When the band of the antisymmetric deformation of CH3 bonded to Si (6 modes per cell) at the reacting site before the step O-SiMe3* + WF6 → O-WF5* + SiMe3F (earlier: SiMe3(NMe2) binds at O-H and loses NMe2 as HNMe2) on α-cristobalite SiO2(101) with 4.9 single silanols per nm² (1.6 nm² cell) is calculated with rev-vdW-DF2 (remark: such values missed their lab check in r2SCAN+rVV10), the ω_harm (intensity-weighted mean) is 1414 cm⁻¹.